Within HSE06 with spin–orbit coupling, p-type conduction in orthorhombic ZrGeTe₃Se in #36 is found to have a Seebeck coefficient at 900 K (doping 1e+18 per cm³) of 374 μV/K, a Seebeck coefficient at 900 K (doping 1e+19 per cm³) of 384 μV/K, a Seebeck coefficient at 900 K (doping 1e+20 per cm³) of 207 μV/K and a Seebeck coefficient at 900 K (doping 1e+21 per cm³) of 85 μV/K.
trigonal CaAl₂Si₂ in #164 was studied in DFT-r2SCAN, where its compliances at 0 K (S11 + S12) equals 5.80 1/TPa, its compliances at 0 K (S13) equals -1.55 1/TPa and its compliances at 0 K (S33) equals 10.2 1/TPa.
Negative charge carriers (e⁻) in orthorhombic Li₂PO₂N in #36 was studied in HSE06 with spin–orbit coupling, where its Seebeck coefficient at 900 K (doping 1e+18 per cm³) equals -575 μV/K, its Seebeck coefficient at 900 K (doping 1e+19 per cm³) equals -378 μV/K, its Seebeck coefficient at 900 K (doping 1e+20 per cm³) equals -194 μV/K and its Seebeck coefficient at 900 K (doping 1e+21 per cm³) equals -101 μV/K.
Within DFT-HSE06, hexagonal InTe in #187 is found to have an electronic permittivity of 8.25, a refractive index of 2.87, a birefringence of 0.150, a reflectance below the gap of 0.234 and an electronic polarisability of 12.1 Å³ per formula unit.
rhombohedral CdGa₄Sb₄S in #160 (for T = 300 K) was studied in r²SCAN+rVV10, where its lattice thermal conductivity (a) equals 14 W/(m K), its lattice thermal conductivity (b) equals 14 W/(m K) and its lattice thermal conductivity (c) equals 9.5 W/(m K).
Within r²SCAN+rVV10, HgInPSe in R3m is found to have a mean on site force constant (Hg) of 74 N/m, a mean on site force constant (In) of 137 N/m, a mean on site force constant (P) of 166 N/m and a mean on site force constant (Se) of 111 N/m.
trigonal ZnNiMnF₆ in #163 was studied in r²SCAN+U, where its mean phonon frequency (Zn) equals 192 cm-1, its mean phonon frequency (Ni) equals 237 cm-1, its mean phonon frequency (Mn) equals 194 cm-1 and its mean phonon frequency (F) equals 292 cm-1.
Within DFT-r2SCAN, triclinic CuWO₄ in #2 (for T = 600 K) is found to have a cubic forces at classical thermal displacements percent of harmonic of 21, a four phonon percent of heat carrying phonons scattering of 18 and a tunnelling percent of conductivity of 14.
Within HSE06 with spin–orbit coupling, Ag2CdSnS4 in Pc is found to have a undoped conductivity over relaxation time (best conducting, 900 K) of 0.00037 ×10¹⁸ per Ω m s, a undoped conductivity over relaxation time (second, 900 K) of 0.00033 ×10¹⁸ per Ω m s and a undoped conductivity over relaxation time (third, 900 K) of 0.00033 ×10¹⁸ per Ω m s.
Within r²SCAN+rVV10 and r²SCAN, anti-Ruddlesden–Popper Ca₄Bi₂O is found to have an electron Frohlich coupling of 0.963, an electron polaron binding of 24 meV, an electron polaron mass of 0.28 m_e, a hole Frohlich coupling of 0.997, a hole polaron binding of 25 meV and a hole polaron mass of 0.34 m_e.
Within r²SCAN with spin–orbit coupling, p-type conduction in cubic MgCd₃Se₄ in #215 is found to have a Seebeck coefficient at 300 K (doping 1e+18 per cm³) of 539 μV/K, a Seebeck coefficient at 300 K (doping 1e+19 per cm³) of 343 μV/K, a Seebeck coefficient at 300 K (doping 1e+20 per cm³) of 162 μV/K and a Seebeck coefficient at 300 K (doping 1e+21 per cm³) of 55 μV/K.
Within r²SCAN and PBEsol+U, La2Fe2S5 in Cmc21 is found to have an elastic constant (C11) of 144 GPa, an elastic constant (C12) of 62.4 GPa, an elastic constant (C13) of 54.6 GPa, an elastic constant (C22) of 130 GPa, an elastic constant (C23) of 46.1 GPa and an elastic constant (C33) of 115 GPa.